First-principles data

a mean-field microkinetic model on r²SCAN+rVV10//rev-vdW-DF2 (worse than guessing on published processes) gives thermal ALD of Ru on Ru(0001) from Ru(CH2CHCHCH2)(PhEt), then HCOOH (doses: 10 Pa for 2 s then 100 Pa for 10 s, with 5 s purges, PhEt: ethylbenzene) (remark: this model missed its lab check; the precursor already loosens a ligand as it lands; the model has no sink for the precursor's carbon, so any that stays limits growth; no growth of Ru, with solid C favoured; that may be false, as this functional puts deposition too far uphill) a net Ru GPC at 200 °C of 0.00 atoms/nm² and a net Ru GPC at 300 °C of 0.00 atoms/nm².